Computed values

According to transition-state theory on HSE06-D3(BJ)//r2SCAN+rVV10, the reaction O-H* + Ru(EtCp)(dmpd) → O-Ru(EtCp)* + Hdmpd (Ru(EtCp)(dmpd) = (2,4-dimethylpentadienyl)(ethylcyclopentadienyl)ruthenium) at a full inhibitor layer of bis(dimethylamino)dimethylsilane (bound by SiMe2(NMe2)2 + H* → SiC4H12N* + C2H7N; 0.7 per nm²) on methylated amorphous SiO2 (a model of SiOCH), with 2.8 Si-CH3 and 1.4 OH per nm² (1.45 nm² cell, gas at 10 Pa) (remark: not checked against measurements; a spectator ligand has slipped on or left its metal; from a constrained structure, not a true saddle; one patch of a glass that a learned potential made; the slab may have a lower form; the top may be a constrained point on the way into the layer; with estimated vibrations) has a log10 of the rate constant of the reaction from the adsorbed state in s⁻¹ (250 °C) of -4.7 and a log10 of the reverse rate constant in s⁻¹ (250 °C) of 6.3.

According to transition-state theory on optB88-vdW//r2SCAN+rVV10, the reaction Hf(NMe2)4 → Hf(NMe2)3* + NMe2* (Hf(NMe2)4 = tetrakis(dimethylamido)hafnium) at a full inhibitor layer of 1-octanethiol (bound by OctSH → C8H17S* + ½ H2; 6.1 per nm²), less one molecule per cell, on bare (110) face of tungsten (1.48 nm² slab cell, gas phase at 10 Pa) (remark: not checked against measurements; from a constrained structure, not a true saddle; the inhibitors move aside, over an unknown barrier; with estimated vibrations) has a log10 of the rate constant of the reaction from the adsorbed state in s⁻¹ (250 °C) of -64.6.

At the transition-state theory on optB88-vdW//r2SCAN+rVV10 level, the reaction Ru(tmm)(CO)3 → Ru(tmm)(CO)2* + CO* (Ru(tmm)(CO)3 = tricarbonyl(trimethylenemethane)ruthenium) at a full inhibitor layer of thiophene (bound by thiophene → C4H3S* + ½ H2; 4.7 per nm²), less one molecule per cell, on bare (111) face of copper (1.48 nm² slab cell, gas phase at 10 Pa) (remark: not checked against measurements; from a constrained structure, not a true saddle; the inhibitors move aside, over an unknown barrier; with estimated vibrations) shows a log10 of the rate constant of the reaction from the adsorbed state in s⁻¹ (250 °C) of -10.4.

At the transition-state theory on rev-vdW-DF2//r2SCAN+rVV10 level, the reaction [C6H5N]H* + MoO2(acac)2 → [C6H5N]MoO(OH)(acac)2* (MoO2(acac)2 = bis(acetylacetonato)dioxomolybdenum) at a full inhibitor layer of aniline (bound by aniline → C6H6N* + ½ H2; 4.5 per nm²) on bare TiN(100) (1.78 nm² cell, gas at 10 Pa) (remark: not checked against measurements; from a constrained structure, not a true saddle; its electronic state is in doubt; with estimated vibrations) shows a log10 of the rate constant of the reaction from the adsorbed state in s⁻¹ (250 °C) of -40.3.